Simulation summary

formula & case & method & remark & result \\
\hline
freestanding Hf$_{0.5}$Zr$_{0.5}$O$_{2}$ membrane with (100) faces and 8 cation layers, derived from the tetragonal P42/nmc polymorph & Miller indices referred to a 3.6 × 3.6 × 5.2 Å cell, alternating Hf and Zr planes, 3 O adsorbed as peroxide per 37 Å² cell on each surface & r2SCAN+rVV10 & not checked against measurements; it may have no barrier to the lower form; only metastable & mean nearest-neighbor cation–anion distance in cation layer 1 from the face with higher E$_{vac}$ 2.115 Å; mean nearest-neighbor cation–anion distance in cation layer 2 from the face with higher E$_{vac}$ 2.168 Å; mean nearest-neighbor cation–anion distance in cation layer 3 from the face with higher E$_{vac}$ 2.161 Å; mean nearest-neighbor cation–anion distance in cation layer 4 from the face with higher E$_{vac}$ 2.159 Å; mean nearest-neighbor cation–anion distance in cation layer 5 from the face with higher E$_{vac}$ 2.157 Å; mean nearest-neighbor cation–anion distance in cation layer 6 from the face with higher E$_{vac}$ 2.178 Å \\
free-standing rutile (P42/mnm) SnO$_{2}$(100) slab with 6 cation layers & 2×1 supercell, 1 × (O adsorbed as peroxide) per 30 Å² cell on each surface & r2SCAN+rVV10 & not checked against measurements & layer-averaged bond length for cation layer 1 (layer 1 outermost, both faces averaged) 2.056 Å; layer-averaged bond length for cation layer 2 (layer 1 outermost, both faces averaged) 2.061 Å; layer-averaged bond length for cation layer 3 (layer 1 outermost, both faces averaged) 2.061 Å \\
freestanding (100)-oriented nonpolar Pbcn ZrO$_{2}$ thin film with a thickness of 6 cation layers & both surfaces with 1 × (2 F in place of one O) per 29 Å² cell each, indexed to a 5.0 Å × 5.6 Å × 5.2 Å cell & r2SCAN+rVV10 & not checked against measurements; the Pbcn crystal isn't quite a minimum & layer-averaged bond length for cation layer 1 (layer 1 outermost, both faces averaged) 2.073 Å; layer-averaged bond length for cation layer 2 (layer 1 outermost, both faces averaged) 2.126 Å; layer-averaged bond length for cation layer 3 (layer 1 outermost, both faces averaged) 2.118 Å \\
a free-standing (-101) film of 8 cation layers cut from monoclinic (P21/c) HfO2 & with 5 H2O taken up on each face per 35 Å² cell & r2SCAN+rVV10 & not checked against measurements & layer-averaged bond length for cation layer 1 (layer 1 outermost, both faces averaged) 2.130 Å; layer-averaged bond length for cation layer 2 (layer 1 outermost, both faces averaged) 2.126 Å; layer-averaged bond length for cation layer 3 (layer 1 outermost, both faces averaged) 2.125 Å; layer-averaged bond length for cation layer 4 (layer 1 outermost, both faces averaged) 2.125 Å \\
isolated ZnO(0001) slab of 6 cation planes built from the P6_3mc wurtzite phase & (2×2) surface cell, NH$_{2}$⁻ on the positive face and H⁺ on the negative face, 3 of each added per 36 Å² & r2SCAN+rVV10 & not checked against measurements; the relaxation didn't fully converge & average bond distance in metal layer 1 counting from the positively polarised surface 2.057 Å; average bond distance in metal layer 2 counting from the positively polarised surface 1.974 Å; average bond distance in metal layer 3 counting from the positively polarised surface 1.975 Å; average bond distance in metal layer 4 counting from the positively polarised surface 1.975 Å; average bond distance in metal layer 5 counting from the positively polarised surface 1.978 Å; average bond distance in metal layer 6 counting from the positively polarised surface 1.970 Å \\